DFT results

We ran HSE on Mn2MgSb2 in P-3m1, trigonal and found that its theoretical electronic band gap is 1.05 eV.

When B2 MgAg in Pm-3m is calculated with r²SCAN, the calculated density is 6.11 g/cc, the energy above the convex hull of competing phases is -30 meV per atom, the E_coh is 2.51 eV atom⁻¹ and the N(EF) is 0.27 per eV per atom. In the lab, MgAg (Pm-3m) shows a density of 6.033 g/cm³ (beta', single crystal, 300 K).

When Ga2Sb2C4N2H16S7 in C2/c, monoclinic is calculated with the Bethe-Salpeter equation (on r2SCAN's bands), the S1 exciton binding energy (BSE) is 0.649 eV, the singlet–triplet energy gap ΔEST is 329.1 meV, the first bright exciton's oscillator strength in its most strongly absorbed polarisation is 0.6 per nm³, the total oscillator strength f_tot of the first bright exciton is 0.19 per nm³, the energy of the first non-dark singlet exciton relative to the lowest singlet is 0.000 meV and the splitting between the lowest singlet and the lowest bright exciton is 0.000 meV.

When Ru2La2Si2C in C2/m, monoclinic is calculated with GGA-PBEsol, the theoretical electronic band gap is 0.00 eV.

When ordered Hf0.5Zr0.5O2 in P-4m2, tetragonal is calculated with r²SCAN, the lattice contribution to the thermal conductivity along a at 300 K (Boltzmann transport, r2SCAN functional) is 3.91 W/(m·K), the κL along b at 300 K (r2SCAN, phonon BTE) is 3.91 W/(m·K), the c-axis κ_lat at 300 K from first-principles Boltzmann transport (r²SCAN) is 2.99 W/(m·K), the Λ50 at 300 K (phonon BTE, r2SCAN) is 1.5 nm, the mean κ_lat at 300 K with no phonon–isotope scattering (r2SCAN phonon BTE) is 3.61 W/(m·K) and the relative weight of four-phonon processes in the scattering of heat-conducting phonons at 300 K (r2SCAN Boltzmann transport) is 13.0 %.

We ran HSE06, on the structure from r2SCAN+rVV10, of the electrons alone, at long wavelengths on ordered GeSe0.5S0.5 in P2_1/m, monoclinic and found that its birefringence Δn calculated with HSE06 is 0.165 and its HSE06 refractive index is 3.368.

We ran HSE on Lu3AlO6 in R-3 and found that its theoretical lowest direct bandgap is 6.31 eV and its theoretical fundamental gap including spin–orbit effects is 6.11 eV.

When Zn6VO16P3 in P1, triclinic is calculated with r²SCAN, the mean atomic volume is 12.5 A^3/atom.

We ran PBE0, of the electrons alone, at long wavelengths on SrLu2O4 in Cmcm and found that its n_max − n_min is 0.071 and its real part of the refractive index is 1.920.

We ran isotropic Eliashberg theory in r2SCAN on Sc4SiSe3 in I4/mmm, tetragonal and found that its superconducting transition temperature from isotropic Eliashberg theory is 0.0 K.

When B-Nb2O5 is calculated with r²SCAN, the theoretical electronic band gap is 3.05 eV. As measured, Nb2O5 (phase not stated) has a band gap of 3.4 eV (n-type).

When Nb4ZnLi3O12 in P1, triclinic is calculated with r²SCAN, the enthalpy of formation is -2.65 eV atom⁻¹.

When pyrochlore Lu2Ge2O7 (temperature: 300, mass of: Ge, mass: 118.7) is calculated with Boltzmann equation in r2SCAN, with Ge's mass set to 118.7, the coherence fraction κC/(κP + κC) at 300 K from r2SCAN BTE calculations with one element's mass modified is 14.76 %, the four-phonon contribution to the total scattering rate of heat-carrying phonons at 300 K with one element's mass modified (BTE, r2SCAN) is 17.0 %, the phonon MFP at 50% κL accumulation at 300 K from the r2SCAN BTE with the atomic mass of one element modified is 28.2 nm, the a-axis lattice thermal conductivity κ_lat at 300 K with mass substitution on one element (r2SCAN, phonon BTE) is 4.42 W/(m·K), the κl,b (300 K, BTE, r2SCAN, mass substitution on one element) is 4.42 W/(m·K) and the phonon thermal conductivity in the c direction at 300 K from the BTE with r2SCAN force constants and one element assigned a different mass is 4.42 W/(m·K).

We ran r²SCAN on BaCa2O3 in P-3m1 and found that its ion-clamped dielectric constant (r²SCAN) is 3.77.

We ran PBEsol, for the best-conducting or the mean polarisation on SnV3 in Cmcm, orthorhombic (wavelength: 555, thickness: 200) (remark: above a zero of ε1 at 0.86 eV that is too damped to count) and found that its lowest plasmon energy ħω_p (highest-conductivity or averaged polarization) is 18.84 eV.

We ran r²SCAN on the (10-1) surface of La4GaTe3 in P2/c and found that its surface energy σ is 0.54 J m⁻².

When Bi2Sc3Te in P6_3/mmc, hexagonal is calculated with r2SCAN+rVV10, the theoretical electronic band gap is 0.00 eV.

When an InNi4Sc(110) slab in F-43m, cubic (nonmagnetic calculation) is calculated with r²SCAN, the surface energy σ is 1.92 J m⁻².

When Ga6Fe6Nd in Immm, orthorhombic is calculated with r²SCAN (remark: 4f moments left out), the maximum local magnetic moment is 2.54 μ_B, the magnetisation μ0M is 0.83 T, the magnitude of the spin polarization at the Fermi level is 22 % and the energy of the lowest non-ferromagnetic order relative to the ferromagnetic state is 16 meV per magnetic atom.

We ran Boltzmann equation in r2SCAN+rVV10 on ordered MgTe0.75S0.25 in R3m, rhombohedral and found that its wave-like tunneling fraction of the lattice thermal conductivity at 300 K from the Boltzmann transport equation with r2SCAN is 2.12 %, its highest-to-lowest directional ratio of lattice thermal conductivity κl at 300 K obtained by solving the BTE with r2SCAN force constants is 1.35, its r2SCAN BTE phonon thermal conductivity κph in the direction of poorest heat conduction at 300 K is 5.63 W/(m·K), its ⟨Γ/ω⟩ (phonon BTE, r2SCAN, 300 K) is 1.15 %, its isotropic average of the lattice thermal conductivity tensor at 300 K (Boltzmann transport, r2SCAN meta-GGA) is 6.93 W/(m·K) and its average lattice thermal conductivity at 300 K for a grain size of 20 nm (r2SCAN+rVV10) is 2.13 W/(m·K).

We ran HSE on Bi2SiO5 in Cmc21 (temperature: 300) and found that its largest eigenvalue of the κl tensor at 300 K (HSE06 + BTE) is 3.08 W/(m·K), its isotopically pure mean κL at 300 K (HSE06, BTE) is 1.89 W/(m·K), its 4ph share of the total scattering rate of heat-carrying phonons at 300 K (HSE06 phonon BTE) is 22.4 %, its cutoff MFP giving half of the total lattice thermal conductivity at 300 K by the BTE with the HSE06 hybrid functional is 4.3 nm, its a-axis lattice thermal conductivity at 300 K (BTE, HSE06) is 1.03 W/(m·K) and its HSE06 phonon thermal conductivity in the b direction at 300 K from Boltzmann transport theory is 1.53 W/(m·K).

When Sn3RbAs3 in Pnma, orthorhombic is calculated with r2SCAN+rVV10, the mean atomic volume is 30.0 A^3/atom.

When BiTl2Ca in P4/mmm, tetragonal is calculated with r2SCAN+rVV10, the calculated density is 9.33 g/cc, the energy above the convex hull of competing phases is 25 meV per atom, the E_coh is 2.81 eV atom⁻¹ and the N(EF) is 0.30 per eV per atom.

We ran r2SCAN, harmonic on GaZn3Y in I4mm, tetragonal and found that its highest frequency in the r²SCAN phonon dispersion is 260 1/cm, its DFT (r2SCAN) frequency of the lowest-lying period-doubling lattice mode (imaginary taken as negative) is 59 1/cm, its r2SCAN ratio of the top to the bottom of the first phonon gap (1 if gapless) is 1.16 and its harmonic vibrational heat capacity per unit volume at 298 K calculated with r2SCAN is 2.228 MJ/(m³·K).

We ran Boltzmann equation in PET-MAD, on a structure that the potential relaxed and DFT didn't on MoMg3N4 in Pmn2_1, orthorhombic (temperature: 300, grain: 20) and found that its coherence fraction κC/κL at 300 K (MLIP, BTE) is 0.80 %, its four-phonon scattering fraction for heat-carrying phonons at 300 K (BTE, MLIP) is 3.1 %, its Λ at κ_cum/κL = 0.5 (MLP-based phonon BTE, 300 K) is 145.8 nm, its 300 K lattice thermal conductivity (LTC) along a from the Peierls–Boltzmann equation using a machine-learned potential is 40.19 W/(m·K), its bb component of the lattice thermal conductivity tensor at 300 K (BTE with MLIP force constants) is 30.51 W/(m·K) and its κL along c at 300 K (MLIP-BTE) is 39.24 W/(m·K).

When ScMoGe in P-62m is calculated with r²SCAN, the G is 72 GPa and the Young's modulus E is 184 GPa.

We ran r2SCAN+rVV10, from the optical spectrum on Ga2Ir in Fddd, orthorhombic and found that its free-carrier plasma frequency ωp is 4.91 eV.

When Tc2RuAl2B2 in Cmmm is calculated with r²SCAN, the G is 143 GPa and the Young's modulus E is 360 GPa.

We ran r²SCAN on Ir2UGe2 in P4/nmm, tetragonal and found that its absorption length at 30.4 nm (TDDFT) is 18.2 nm, its absorption length at 58.4 nm (TDDFT) is 9.2 nm, its reflectivity at 30.4 nm (TDDFT) is 1.07 % and its reflectivity at 58.4 nm (TDDFT) is 11.3 %.

We ran r²SCAN on Co12Lu2P7 in P-6, hexagonal and found that its calculated density is 8.71 g/cc, its energy above the convex hull of competing phases is 1 meV per atom, its E_coh is 4.97 eV atom⁻¹ and its N(EF) is 0.37 per eV per atom.

We ran Boltzmann equation in r2SCAN on CrLaSe3 in Pnma, orthorhombic and found that its off-diagonal share of κ_lat at 300 K with the r2SCAN meta-GGA is 5.97 % and its mode-averaged phonon linewidth normalized by frequency at 300 K with the r2SCAN meta-GGA is 1.0 %.

We ran r²SCAN on an AlMn3V2(100) slab in Cmmm, orthorhombic and found that its surface energy σ is 2.13 J m⁻².